Q: What does PET-OMat-S (machine-learned potential) give for Ge3Sn3N8 (R3) (remark: without LO-TO splitting)?
A: The highest zone-center phonon is 780 cm-1.

Task: estimate the PBE result for 3C-SiC (F-43m).
Answer: theoretical smallest direct gap 4.527 eV
Experiment gives it a smallest direct gap of 6.0 eV (cubic, 300 K).

Task: estimate the PBE result for Ti3SiO8 (P2/m) (remark: doubtful: it includes the strain energy of another functional's geometry).
Answer: formation energy -2.9 eV/atom

Task: estimate the LDA result for a sheet of Sb2O2ClBr (+4.8% uniaxial strain in its plane, at right angles to a shortest lattice vector, other dimensions held).
Answer: hole mass (harmonic mean over directions) 0.871 m_e